formula & space group & case & functional & result \\
\hline
ZnGeAs2 & - & (110) film, about 8 Å thick, with Bi for the outermost As & PBEsol & ionization potential 4.32 eV \\
Au3Cd2 & C2/m & - & PBEsol & formation energy per atom -0.16 eV atom⁻¹ \\